DFT results

Formula; Space group; System; experimental value; Method; Remark; Result
CuS₂Sn; Pmna; -; -; r2SCAN+SOC; -; mean density of states in a window of roughly ±0.2 eV centred on EF 0.455 states/eV per atom
Hf4C2SbTe; P-6m2; -; -; PBEsol; doubtful: the average over energy may be far from the value at the Fermi level itself, and can even change the other way; mean density of states in a window of roughly ±0.2 eV centred on EF 0.338 states/eV per atom
MgZrAuZn; F-43m; -; -; LDA; -; "mean density of states in a window of roughly ±0.2 eV centred on EF 0.403 states/eV per atom; average electron speed at the Fermi level 5.715 10⁵ m/s"
hexagonal MoP; -; +2% biaxial strain in the (11-20) plane; -; HSE06; -; "mean density of states in a window of roughly ±0.2 eV centred on EF 0.293 states/eV per atom; average electron speed at the Fermi level 7.783 10⁵ m/s; strain energy per atom 18.53 meV/atom; average in-plane stress (σxx + σyy)/2 (tensile > 0) 10.30 GPa"
Nb₅Sn; Cmmm; -; -; r2SCAN+D3(BJ); -; mean density of states in a window of roughly ±0.2 eV centred on EF 0.794 states/eV per atom
B₃CW₆; Amm2; -; -; PBEsol; -; "mean density of states in a window of roughly ±0.2 eV centred on EF 0.489 states/eV per atom; G_VRH 133.2 GPa; modulus of elasticity (Hill average) 354.2 GPa; Hill-averaged Poisson ratio 0.329; speed of sound (longitudinal, polycrystalline) 5.573 km/s; shear sound speed (polycrystalline) 2.812 km/s"
In5N2AsSb2; Cm; -; -; r2SCAN; -; mean density of states in a window of roughly ±0.2 eV centred on EF 0.112 states/eV per atom
GaSiTa₄; I422; on the lattice of Zr4GaSi; -; HSE06; -; mean density of states in a window of roughly ±0.2 eV centred on EF 0.482 states/eV per atom
SeTi₃; Cmcm; on the lattice of Ti3S; -; optB88-vdW; -; mean density of states in a window of roughly ±0.2 eV centred on EF 0.739 states/eV per atom
ScIrRhGa; F-43m; -; -; WC; -; "mean density of states in a window of roughly ±0.2 eV centred on EF 0.165 states/eV per atom; average electron speed at the Fermi level 4.563 10⁵ m/s"
Pd2Te2SeS; Pm; -; -; LDA; -; mean density of states in a window of roughly ±0.2 eV centred on EF 0.456 states/eV per atom
L21 Co₂MnSn; -; -; ordered moment = 3.6 μB (L2_1, for Mn); HSE12s; -; "mean density of states in a window of roughly ±0.2 eV centred on EF 0.263 states/eV per atom; spin polarization ratio near the Fermi energy -37.98 %; maximum local spin moment 4.400 Bohr magnetons"